DFT results

Within ωB97X-D3(BJ), the gas-phase ligand exchange HfF4 + In(CH3)3 → Hf(CH3)F3 + In(CH3)2F is found to have a Hf-C distance (new bond in the first product) of 2.20 Å, a Hf-C Mayer bond order (new bond in the first product) of 1.03, a Hirshfeld charge on the Hf in the first product of 0.97 e, a In-F distance (new bond in the second product) of 1.98 Å, a In-F Mayer bond order (new bond in the second product) of 0.78 and a Hirshfeld charge on the In in the second product of 0.68 e. Within PBEsol on rescaled r2SCAN geometries, a free-standing (100) nanofilm (thickness 1.75 nm) of cubic CoSi in P2_13 (32 atomic layers, both surfaces ending in Co/Si, truncated 0.87 Å above the next Co/Si layer, ordered top-side N adsorbate layer, 5.2 × 10¹⁴ atoms/cm²) (remark: functionals differ widely on its moments) is found to have a density of states at the Fermi level (per atom of the conductor) of 0.396 states/(eV atom). an interstitial Ge atom in organosilicate glass (SiCOH) with CH3:Si = 1:1 (+1 charge state, Fermi level at the middle of the gap, averaged over supercells using the most stable site in each) was studied in PBEsol on r2SCAN geometries (remark: not checked against measurements; the glass is a bond-switching model), where its solution energy (against bulk Ge) equals 3.44 eV and its solution energy (against a free Ge atom) equals -0.71 eV. A Ga atom (neighbours O at 1.81, 1.85, 1.86 and 1.87 Å; nearest metal In at 3.11 Å) in amorphous multicomponent oxide with In, Ga and Zn cations in a mole ratio of 10:1:1 (quenched structure 5, no defects) was studied in r2SCAN (remark: not checked against measurements; a learned potential made the glass), where its initial-state Ga 1s binding-energy shift (relative to its element's mean in the defect-free film) equals 0.05 eV.